DFT results

* amorphous form of InGaZnO4, In atom (bonded to 5 O; 2.71 Å from the defect) at an O vacancy holding two H (charge +2; as one H on metal and a hydroxyl; the missing O was bonded to 2 In, 1 Ga and 1 Zn; nearest metals Ga at 2.0 Å, In at 2.2 Å, Zn at 2.5 Å, In at 2.5 Å and Zn at 3.2 Å): HSE06 on r2SCAN geometries (remark: such values missed their lab check, which had only other elements; a learned potential made the glass) indium-115 quadrupolar coupling C_Q 325 MHz